DFT results

According to r2SCAN0, Cs2ZrF6 (Fm-3m) has a magnetization M of 0.00 μ_B/atom.
At the r2SCAN level, Na2Al2O(BO3)2 (P312) shows a formation enthalpy of -2.77 eV atom⁻¹.
At the PET-OMat, by classical dynamics at 300 K level, CrRbCl$_3$ (C2/c, #15) (temperature: 800) shows a linear CTE at 300 K (MD, universal potential) of 48.1 ×10⁻⁶ K⁻¹.
According to r2SCAN, V$_3$O$_5$ (Cmcm, #63) has a formation enthalpy of -2.65 eV atom⁻¹. As measured, V3O5 (P2/c) has a formation enthalpy of -2.521 eV/atom (298 K).
According to r2SCAN, Au$_7$Pd$_2$Na$_{11}$ (Cm, #8) has a cell volume per atom of 21.1 Å³ per atom.
According to PBE, Ni$_5$Ti$_4$Ge$_4$ (P-43m, #215) has a cell volume per atom of 14.5 Å³ per atom.
According to r2SCAN, the (210) surface of YRu (Pm-3m) has a surface energy per unit area of 1.78 J/m^2.
According to r2SCAN, AuPtNi$_4$ (P4/mmm, #123) has a density ρ of 13.74 g/cm3, an energy relative to competing phases of 91 meV/atom, a cohesive energy of 4.59 eV atom⁻¹ and a DOS at the Fermi level of 0.82 per eV per atom.
At the PBEsol level, MgNi4Cd (F-43m) shows a density ρ of 8.01 g/cm3 and a DOS at the Fermi level of 0.99 per eV per atom.
According to r2SCAN+rVV10, IrThI (P4/nmm, #129) has a magnetization M of 0.00 μ_B/atom.
According to r2SCAN, LaZnSn2 (P4/nmm) has a cell volume per atom of 26.0 Å³ per atom.
According to rev-vdW-DF2, Au$_2$Ra$_3$O$_4$Br$_2$ (I4/mmm, #139) has a magnetization M of 0.00 μ_B/atom.
At the PBE0 level, ThCaF$_6$ (Fm-3m, #225) shows a formation enthalpy of -4.21 eV atom⁻¹.
According to PBE, Be$_2$NiSc (Cmcm, #63) has a G of 26 GPa and an elastic modulus of 70 GPa.
According to r2SCAN with spin-orbit coupling, PdK$_2$I$_2$Br$_4$ (I4/mmm, #139) has a VB-edge spin splitting Δ$_v$ from r2SCAN of 0.000 meV, a r2SCAN-calculated Rashba SOC parameter α of the VB edge of 0.00 eV Å, a spin splitting at the bottom of the conduction band with the r2SCAN meta-GGA of 0.000 meV, a r2SCAN Rashba coefficient α$_R$ at the CBM of 0.00 eV Å and a valley splitting energy at the top of the valence band with the r2SCAN meta-GGA of 0.000 meV.
According to PBEsol+DMFT at 600 K with a fixed double counting, paramagnetic, CoLaSi (P4/nmm, #129) (double counting: fixed, kelvin: 600) has a DMFT spectral gap in the paramagnetic state of 0.0 eV, a ratio of the DMFT effective mass to the band mass of 1.6, a linear specific-heat coefficient γ (DMFT, per f.u.) of 11.2 mJ/(mol K²), a largest long-lived local moment of the paramagnet along a single axis from dynamical mean-field theory of 0.3 μB and a largest single-axis instantaneous local moment from dynamical mean-field theory of 1.42 μB.